Simulation summary

[DFT-HSE06] Sr24V15O60(AsO4) [R3m]: computed bandgap = 5.3 eV
[GW (G₀W₀@r2SCAN)] Ti2Sn3O10 [Cmm2], start: r²SCAN: computed bandgap = 3.9 eV
[DFT-HSE06] Ba7Al4Sb9 [Pmmn]: computed bandgap = 0.0 eV
[DFT-HSE06] (SF6)7(TeF6) [Im-3m]: computed bandgap = 7.1 eV